Calculated properties

At the r²SCAN+rVV10 level, Fm-3m KI(100) on Pnma Ca2Si(001) shows a work of separation per unit area of 0.383 J m⁻², a shortest nearest-neighbour distance across the interface of 3.22 Å and an interface dipole potential of -0.964 eV. According to r²SCAN+rVV10, the Fm-3m NaCl(100)/P-3m1 CaMg<sub>2</sub>As<sub>2</sub>(10-11) interface has a work of separation per unit area of 0.301 J m⁻², a shortest nearest-neighbour distance across the interface of 2.56 Å and an interface dipole potential of -0.815 eV. According to r²SCAN+rVV10, the F-43m BeTe(110)/P4mm BaTiO<sub>3</sub>(110) interface has a work of separation per unit area of 1.48 J m⁻², a shortest nearest-neighbour distance across the interface of 1.56 Å and an interface dipole potential of 1.92 eV. At the r²SCAN+rVV10 level, R-3c Ga2O3(01-12) on Cmc21 Zn2PN3(100) shows a work of separation per unit area of 2.64 J m⁻², a shortest nearest-neighbour distance across the interface of 1.94 Å and an interface dipole potential of 0.858 eV.